Q: What does r²SCAN give for Na2CdBr4 (Cmmm) (-2.25% uniaxial strain along [001]) (remark: doubtful)?
A: The hole eff. mass (directional harmonic avg.) is 1.613 m0.

Q: What does PBEsol give for CsMg<sub>4</sub>SbAs<sub>2</sub> (P4/mmm)?
A: The hole eff. mass (directional harmonic avg.) is 0.530 m0, the Voigt–Reuss–Hill shear modulus is 16.18 GPa, the polycrystalline Young's modulus (Hill) is 40.18 GPa, the C<sub>11</sub> is 70.35 GPa and the C<sub>12</sub> is 11.92 GPa.

Task: estimate the r²SCAN result for Ag<sub>2</sub>AlGaO<sub>4</sub> (P2/m) (remark: doubtful).
Answer: hole eff. mass (directional harmonic avg.) 0.801 m0

Q: What does r2SCAN+D3(BJ) give for ZrSn<sub>2</sub>S<sub>2</sub>Se<sub>4</sub> (Cm) (remark: doubtful)?
A: The hole eff. mass (directional harmonic avg.) is 0.413 m0.

Task: estimate the PBEsol+U result for Cs<sub>2</sub>BaZn<sub>2</sub>Te<sub>4</sub> (C2/m).
Answer: hole eff. mass (directional harmonic avg.) 0.615 m0

Q: What does LDA give for H<sub>2</sub>Ca<sub>2</sub>O<sub>3</sub> (P-3m1) (uniaxial [11-20] strain of -0.8%) (remark: doubtful)?
A: The hole eff. mass (directional harmonic avg.) is 1.433 m0.

Q: What does MS-B86bl give for BaTa2Se2S4 (Cm)?
A: The hole eff. mass (directional harmonic avg.) is 0.532 m0.

Q: What does MGGAC give for Sc<sub>2</sub>Si<sub>4</sub>O<sub>11</sub> (P-1) (under 3 GPa pressure) (remark: doubtful)?
A: The hole eff. mass (directional harmonic avg.) is 4.913 m0.

Task: estimate the SG4 result for MgZn<sub>6</sub>S<sub>6</sub>Se (R3m) (under 0.5 GPa pressure).
Answer: hole eff. mass (directional harmonic avg.) 0.420 m0

Q: What does rVV10 give for C6H10N2O4 (Ibam) (at 8 GPa)?
A: The hole eff. mass (directional harmonic avg.) is 6.177 m0.

Q: What does r²SCAN give for RbKH2S2O6 (P1) (+3% uniaxial strain along [001]) (remark: doubtful)?
A: The hole eff. mass (directional harmonic avg.) is 4.501 m0.

Q: What does r²SCAN give for Ba<sub>2</sub>ZnS<sub>3</sub> (Pnma)?
A: The hole eff. mass (directional harmonic avg.) is 0.792 m0.

Task: estimate the r2SCAN+D3(BJ) result for CsAs<sub>4</sub>N<sub>3</sub>O<sub>6</sub> (P6/mmm).
Answer: hole eff. mass (directional harmonic avg.) 2.283 m0 and median energy of optical transitions 7.989 eV

Q: What does r²SCAN give for B<sub>2</sub>SbAs (Cm) (uniaxial [100] strain of +1%)?
A: The hole eff. mass (directional harmonic avg.) is 0.276 m0, the strain energy is 1.219 meV/atom and the axial stress under uniaxial loading (tensile positive) is 2.495 GPa.

Q: What does LDA give for PN2Cl5 (P1) (remark: doubtful)?
A: The hole eff. mass (directional harmonic avg.) is 5.187 m0.

Q: What does PBEsol+D3(BJ) give for C7H7NO2S4 (P21/c) (at 1 GPa) (remark: doubtful)?
A: The hole eff. mass (directional harmonic avg.) is 4.619 m0.